{"formula": "CsGeS₄Y", "sg": "P2₁/m", "xc": "r2SCAN+rVV10", "volume per atom [Å³/atom]": 27}
{"formula": "Ir₄PtRh₄", "sg": "I4/mmm", "xc": "r2SCAN", "volume per atom [Å³/atom]": 14}